First-principles data

r²SCAN + Kubo-Greenwood on PBEsol geometries predicts that randomly distributed Si vacancies in TiSi (space group Pnma) (6.2 per 100 lattice sites, or 12% of the Si sites, begun with parallel moments, atoms at rest, averaged over directions) (remark: may be somewhat high, as the method gives the perfect crystal a resistivity too; the host has few or slow carriers, so it may be off severalfold; this functional tends to overestimate metals' moments; relaxed without spin) has a residual resistivity of one spin channel alone (spin parallel to the starting moments) of 290 μΩ cm and a residual resistivity of one spin channel alone (spin antiparallel to the starting moments) of 340 μΩ cm.
r²SCAN + Kubo-Greenwood on PBEsol geometries predicts that site-exchange disorder in RuAl (space group Pm3̄m) (long-range order parameter 0.91, where 1 is ordered and 0 random, begun with parallel moments, atoms at rest, averaged over directions) (remark: not checked against measurements; this functional tends to overestimate metals' moments) has a residual resistivity of one spin channel alone (spin parallel to the starting moments) of 88 μΩ cm and a residual resistivity of one spin channel alone (spin antiparallel to the starting moments) of 82 μΩ cm.
PBEsol + Kubo-Greenwood predicts that non-crystalline Co₅₀Ta₅₀ (melt-quenched, begun with parallel moments, atoms at rest) (remark: this method missed its lab check on glasses; a learned potential made the glass) has a residual resistivity of one spin channel alone (spin parallel to the starting moments) of 280 μΩ cm and a residual resistivity of one spin channel alone (spin antiparallel to the starting moments) of 290 μΩ cm.
r²SCAN + Kubo-Greenwood on PBEsol geometries gives randomly distributed Si vacancies in ScSi (space group Cmcm) (6.2 per 100 lattice sites, or 12% of the Si sites, begun with parallel moments, atoms at rest, averaged over directions) (remark: over 15% unsure, as the sampled cells differ; from only two cells; this functional tends to overestimate metals' moments; relaxed without spin) a residual resistivity of one spin channel alone (spin parallel to the starting moments) of 240 μΩ cm and a residual resistivity of one spin channel alone (spin antiparallel to the starting moments) of 240 μΩ cm.
LDA + Kubo-Greenwood on PBEsol geometries gives titanium atoms randomly occupying aluminum lattice sites in Al₃Ti (space group I4/mmm) (D022 structure, 3.1 per 100 lattice sites, or 4% of the Al sites, begun with parallel moments, atoms at rest, averaged over directions) (remark: relaxed without spin) a residual resistivity of one spin channel alone (spin parallel to the starting moments) of 160 μΩ cm and a residual resistivity of one spin channel alone (spin antiparallel to the starting moments) of 160 μΩ cm.